Computed values

ordered In₀.₅Ga₀.₅VO₃ (space group #146) by r2SCAN+U -> magnetic moment 0.00 μB per atom
N₂TiZn (space group #26), treated as non-magnetic by r²SCAN -> density 4.91 g/cm³, cohesive energy 4.99 eV/atom
CoF₇Sn (space group #4) by r2SCAN+U+rVV10 -> theoretical least direct gap 1.83 eV
Mn₃Te₄Ti (space group #215) by r²SCAN (remark: the magnetic order is undecided) -> largest atomic moment 4.38 μB, magnetisation 0.14 T, lead of parallel spins over the best other order -45 meV per magnetic atom
Ag₃ScTe₅Zr (space group #11) by r2SCAN+rVV10 -> formation energy -0.69 eV per atom
Al₆Ge (space group #115) by r²SCAN -> magnetic moment 0.00 μB per atom
Li2AlV3S8 (space group C2/m) by r²SCAN -> formation energy -1.20 eV per atom
CoMnSi₂ (2 0 1̄) surface (space group #4) by r²SCAN -> surface energy 1.83 J/m²
Mg2ZrAu (space group P-3m1) by r²SCAN (remark: the magnetic order is undecided) -> largest atomic moment 0.78 μB, magnetisation 0.00 T, size of the spin polarisation at Fermi level 0.00 %, lead of parallel spins over the best other order -3 meV per magnetic atom
GaGe₃N₅ (space group #12) by r²SCAN -> volume 13.2 Å³ per atom
InSbTeZn (space group #156) by r²SCAN -> formation energy -0.29 eV per atom
FNi₁₆O₃₁ (space group #156) by r²SCAN (remark: the magnetic order is undecided) -> largest atomic moment 0.34 μB, magnetisation 0.02 T, lead of parallel spins over the best other order 0.0 meV per magnetic atom
Sr3RuO5 (space group C2/c) by r²SCAN -> largest atomic moment 1.16 μB, magnetisation 0.00 T, lead of parallel spins over the best other order -25 meV per magnetic atom
Sr2Zn2TiN4 (space group P-3m1) by r²SCAN -> magnetic moment 0.00 μB per atom
Cs₄SnTe₄ (space group #121) by r2SCAN+rVV10 -> formation energy -1.05 eV per atom
P₄Ru₃ (space group #187) by r2SCAN+rVV10 -> volume 15.0 Å³ per atom
FeO₅PdSb (space group #10) by r2SCAN+U+rVV10 -> volume 11.4 Å³ per atom
Au₄Sb₃V (space group #65) by r2SCAN+rVV10 -> formation energy -0.05 eV per atom
Mn₅O₈ (space group #148) by r2SCAN+U -> density 4.83 g/cm³; vs observed: Mn5O8 (monoclinic, C2/m): density 4.85 g/cm³ (293 K)
LiLuO₆ScTa (space group #146) by an optimally tuned hybrid (PBE-based, with a spin-orbit correction) -> theoretical excess of the least direct gap over the band gap, by the optimally tuned hybrid 0.01 eV
BaSr2Tc3O9 (space group Imma) by HSE06 -> theoretical band gap 2.76 eV
CrCuMgSnVZn (space group #12) by r²SCAN -> volume 16.0 Å³ per atom
Ag₂SbZn (space group #62) by r2SCAN+rVV10 -> density 8.73 g/cm³, energy above competing phases 110 meV/atom, cohesive energy 2.63 eV/atom, states at Fermi level 0.25 per eV per atom
N₂TaTi₂ (space group #2) by r²SCAN -> volume 11.5 Å³ per atom